We ran HSE on Zn substituting for Ga in Zr6AuGa [Pm-3] (1 in 4) and found that its density of states within about 0.4 eV of the Fermi level is 0.695 states/eV per atom.

When Ca5Pd2Ge [Fmmm] is calculated with SCAN+rVV10, the density of states within about 0.4 eV of the Fermi level is 0.492 states/eV per atom.